Calculated properties

Crystal	Space group	System	Method	Remark	Isotropic ²⁹Si hyperfine coupling a [MHz]	Axial ²⁹Si hyperfine coupling b (A∥ = a + 2b) [MHz]
diamond cubic Si	Fd-3m	Ag on Si's site, charge -1, spin 1, about C3v symmetry, nucleus: Si with 4 Si at 2.36 Å, 5.94 Å from the atom with the most spin, mean of 6 alike	PBEsol on HSE06 geometries	the ground state is unsure; the isotropic part lacks core polarization	-13.2	-2.07
alpha-quartz SiO2	P3221	C–Mg complex (CSi–MgSi), charge -1, spin 1/2, about C1 symmetry, nucleus: Si with 4 O at 1.60 to 1.66 Å, 1.66 Å from the atom with the most spin	DD-PBE0 on HSE06 geometries	the isotropic part lacks core polarization	40.2	-0.64